Simulation summary

lithium nitrate (space group R3̄c, rhombohedral) / r²SCAN / cohesive energy per atom 3.98 eV atom⁻¹